Within DFT-PBEsol, ScSbGa2O6 in Pcc2, orthorhombic (remark: doubtful: the cell and its end members may not have kept one structure) is found to have an energy of mixing from ScGaO3 and SbGaO3 in the Pcca structure of 20.58 meV/atom.